r2SCAN run on SrAgSi (space group I-4m2) finished: ⟨V_Bader⟩(Sr) = 20.0 Å^3, ⟨V_Bader⟩(Ag) = 28.4 Å^3, ⟨V_Bader⟩(Si) = 27.0 Å^3
r2SCAN run on IrAuZn₂ (space group Cmmm, orthorhombic) finished: ⟨V_Bader⟩(Ir) = 18.9 Å^3, ⟨V_Bader⟩(Au) = 18.1 Å^3, ⟨V_Bader⟩(Zn) = 10.3 Å^3
r2SCAN run on La₂AgAu₃Zn₄ (space group P4̄m2, tetragonal) finished: ⟨V_Bader⟩(La) = 22.8 Å^3, ⟨V_Bader⟩(Ag) = 21.1 Å^3, ⟨V_Bader⟩(Au) = 26.2 Å^3, ⟨V_Bader⟩(Zn) = 15.4 Å^3
r2SCAN run on Tl₂CrPaS₄ (space group P2/m, monoclinic) finished: ⟨V_Bader⟩(Tl) = 29.5 Å^3, ⟨V_Bader⟩(Cr) = 12.1 Å^3, ⟨V_Bader⟩(Pa) = 19.3 Å^3, ⟨V_Bader⟩(S) = 26.4 Å^3
r2SCAN run on SnV₃S₆ (space group P6₃/mcm, hexagonal) finished: ⟨V_Bader⟩(Sn) = 24.7 Å^3, ⟨V_Bader⟩(V) = 9.3 Å^3, ⟨V_Bader⟩(S) = 23.9 Å^3
r2SCAN run on CdAl₂B₂₈ (space group P1, triclinic) finished: ⟨V_Bader⟩(Cd) = 14.1 Å^3, ⟨V_Bader⟩(Al) = 4.2 Å^3, ⟨V_Bader⟩(B) = 8.0 Å^3
r2SCAN run on Sr5Zn (space group P4/mmm) finished: ⟨V_Bader⟩(Sr) = 45.8 Å^3, ⟨V_Bader⟩(Zn) = 50.2 Å^3
r²SCAN+rVV10 run on Tl₃U₂NpSe₆ (space group C2/m, monoclinic) finished: ⟨V_Bader⟩(Tl) = 31.2 Å^3, ⟨V_Bader⟩(U) = 22.6 Å^3, ⟨V_Bader⟩(Np) = 22.4 Å^3, ⟨V_Bader⟩(Se) = 33.2 Å^3
r²SCAN+U run on K3NiPd2O6 (space group C2/m) finished: ⟨V_Bader⟩(K) = 16.1 Å^3, ⟨V_Bader⟩(Ni) = 9.7 Å^3, ⟨V_Bader⟩(Pd) = 12.4 Å^3, ⟨V_Bader⟩(O) = 11.8 Å^3
r2SCAN run on V₃GaCN (space group P3̄m1, trigonal) finished: ⟨V_Bader⟩(V) = 8.9 Å^3, ⟨V_Bader⟩(Ga) = 18.0 Å^3, ⟨V_Bader⟩(C) = 10.5 Å^3, ⟨V_Bader⟩(N) = 10.1 Å^3
r²SCAN+U run on LaZn₃Ti₄O₁₂ (space group Im3̄, cubic) finished: ⟨V_Bader⟩(La) = 16.0 Å^3, ⟨V_Bader⟩(Zn) = 9.7 Å^3, ⟨V_Bader⟩(Ti) = 6.9 Å^3, ⟨V_Bader⟩(O) = 11.6 Å^3
r2SCAN run on ZrZnIn (space group C2/m, monoclinic) finished: ⟨V_Bader⟩(Zr) = 17.4 Å^3, ⟨V_Bader⟩(Zn) = 17.9 Å^3, ⟨V_Bader⟩(In) = 23.5 Å^3
r2SCAN run on HfNbCu₂Sn₄ (space group P4mm, tetragonal) finished: ⟨V_Bader⟩(Hf) = 15.8 Å^3, ⟨V_Bader⟩(Nb) = 17.4 Å^3, ⟨V_Bader⟩(Cu) = 14.4 Å^3, ⟨V_Bader⟩(Sn) = 22.9 Å^3
r2SCAN run on Mn₅Ge₃ (space group P6₃/mcm, hexagonal) finished: ⟨V_Bader⟩(Mn) = 12.2 Å^3, ⟨V_Bader⟩(Ge) = 17.1 Å^3
r²SCAN+U run on FeTi2O5 (space group Cmcm) finished: ⟨V_Bader⟩(Fe) = 10.1 Å^3, ⟨V_Bader⟩(Ti) = 7.0 Å^3, ⟨V_Bader⟩(O) = 13.8 Å^3
r²SCAN+rVV10 run on NpHICl (space group R3m, rhombohedral) finished: ⟨V_Bader⟩(Np) = 20.2 Å^3, ⟨V_Bader⟩(H) = 7.6 Å^3, ⟨V_Bader⟩(I) = 40.8 Å^3, ⟨V_Bader⟩(Cl) = 29.8 Å^3
r²SCAN+U run on Rb₂NpBr₆ (space group P4/mnc, tetragonal) finished: ⟨V_Bader⟩(Rb) = 31.3 Å^3, ⟨V_Bader⟩(Np) = 19.3 Å^3, ⟨V_Bader⟩(Br) = 42.0 Å^3
r²SCAN+rVV10 run on Na2In2Se3S (space group C2) finished: ⟨V_Bader⟩(Na) = 10.7 Å^3, ⟨V_Bader⟩(In) = 20.4 Å^3, ⟨V_Bader⟩(Se) = 42.5 Å^3, ⟨V_Bader⟩(S) = 37.7 Å^3
r2SCAN run on CrRhPt (space group I4mm, tetragonal) finished: ⟨V_Bader⟩(Cr) = 9.7 Å^3, ⟨V_Bader⟩(Rh) = 15.2 Å^3, ⟨V_Bader⟩(Pt) = 17.0 Å^3
r²SCAN+rVV10 run on Tl₂MgUSe₄ (space group P2/m, monoclinic) finished: ⟨V_Bader⟩(Tl) = 30.2 Å^3, ⟨V_Bader⟩(Mg) = 6.5 Å^3, ⟨V_Bader⟩(U) = 20.7 Å^3, ⟨V_Bader⟩(Se) = 33.3 Å^3
r2SCAN run on CaScF₅ (space group C2/c, monoclinic) finished: ⟨V_Bader⟩(Ca) = 11.9 Å^3, ⟨V_Bader⟩(Sc) = 8.1 Å^3, ⟨V_Bader⟩(F) = 17.2 Å^3
r2SCAN run on LaMg₆Zn₂ (space group P4/mmm, tetragonal) finished: ⟨V_Bader⟩(La) = 26.5 Å^3, ⟨V_Bader⟩(Mg) = 17.0 Å^3, ⟨V_Bader⟩(Zn) = 37.6 Å^3
r2SCAN run on ZrFeAl2 (space group P21/m) finished: ⟨V_Bader⟩(Zr) = 15.5 Å^3, ⟨V_Bader⟩(Fe) = 23.6 Å^3, ⟨V_Bader⟩(Al) = 12.9 Å^3
r2SCAN run on Fe₂Al (space group Cmcm, orthorhombic) finished: ⟨V_Bader⟩(Fe) = 14.7 Å^3, ⟨V_Bader⟩(Al) = 7.9 Å^3
r2SCAN run on Dy₂Ni₁₂P₇ (space group P6̄, hexagonal) finished: ⟨V_Bader⟩(Dy) = 14.3 Å^3, ⟨V_Bader⟩(Ni) = 10.5 Å^3, ⟨V_Bader⟩(P) = 14.3 Å^3
r2SCAN run on RbK₃Cd₂Sn₂ (space group Pm, monoclinic) finished: ⟨V_Bader⟩(Rb) = 33.2 Å^3, ⟨V_Bader⟩(K) = 26.8 Å^3, ⟨V_Bader⟩(Cd) = 40.7 Å^3, ⟨V_Bader⟩(Sn) = 58.2 Å^3
r2SCAN run on IrCuGa₃ (space group C2/m, monoclinic) finished: ⟨V_Bader⟩(Ir) = 20.5 Å^3, ⟨V_Bader⟩(Cu) = 13.6 Å^3, ⟨V_Bader⟩(Ga) = 14.3 Å^3
r²SCAN+U run on BaMoF₇ (space group P2₁/m, monoclinic) finished: ⟨V_Bader⟩(Ba) = 23.5 Å^3, ⟨V_Bader⟩(Mo) = 8.9 Å^3, ⟨V_Bader⟩(F) = 13.8 Å^3
r2SCAN run on PtInGa₃ (space group P2₁/m, monoclinic) finished: ⟨V_Bader⟩(Pt) = 22.3 Å^3, ⟨V_Bader⟩(In) = 21.4 Å^3, ⟨V_Bader⟩(Ga) = 16.0 Å^3
r2SCAN run on Y₂Rh₃ZnSi₄ (space group P4̄m2, tetragonal) finished: ⟨V_Bader⟩(Y) = 14.8 Å^3, ⟨V_Bader⟩(Rh) = 21.3 Å^3, ⟨V_Bader⟩(Zn) = 13.9 Å^3, ⟨V_Bader⟩(Si) = 14.6 Å^3
r2SCAN run on Mg3PdIn2 (space group Cmmm) finished: ⟨V_Bader⟩(Mg) = 6.7 Å^3, ⟨V_Bader⟩(Pd) = 33.2 Å^3, ⟨V_Bader⟩(In) = 33.8 Å^3
r2SCAN run on Na₃B₂₀ (space group Cmmm, orthorhombic) finished: ⟨V_Bader⟩(Na) = 8.5 Å^3, ⟨V_Bader⟩(B) = 9.6 Å^3